First-principles data

| compound | symmetry | functional | result |
|---|---|---|---|
| TlSi3BO8 | P-1, triclinic | r²SCAN shifted to the HSE06 gap | RI at 589 nm (30° from the c axis) 1.69; refractive index at 589 nm in a direction 46° from the b axis 1.70; refractive index at 589 nm for light polarized at 37° to a 1.71 |
| Th4UO10 | R-3m, rhombohedral | r²SCAN+U | E_form -4.17 eV/atom |